Formula, System, Method, Remark, Result
bare Pd(111), "Mg atom (in C5H5Mg; bonded to 5 C, and to 3 Pd of the surface) of reacted MgCp2 (split into C5H5Mg (on Pd) and C5H5 (on Pd)), coverage 0.95 per nm²", r²SCAN ΔSCF on r²SCAN+rVV10 geometries, not checked against measurements; other products may be lower, "core-level Mg 2p3/2 binding-energy shift (relative to Mg bonded to 10 C in gaseous MgCp2, after adding the adsorbate-free surface's work function) -2.03 eV; initial-state part of the Mg 2p3/2 shift (relative to Mg bonded to 10 C in gaseous MgCp2, after adding the adsorbate-free surface's work function) 0.52 eV; final-state (screening) part of the Mg 2p3/2 shift (relative to Mg bonded to 10 C in gaseous MgCp2, after adding the adsorbate-free surface's work function) -2.55 eV"
bare MgO (100) substrate, "surface Mg atom (bonded to 5 O, and to Cl of the adsorbate; level with the adsorbate-free surface's top heavy atom) beside the adsorbed product of the step Si2Cl6 → SiCl3* + SiCl3* (SiCl3 = trichlorosilyl), at a coverage of 0.71/nm²", PBEsol ΔSCF on r²SCAN+rVV10 geometries, "its lab check passed, but had no case like this; the product may have lower forms", XPS chemical shift of Mg 2p3/2 from the substrate component 0.88 eV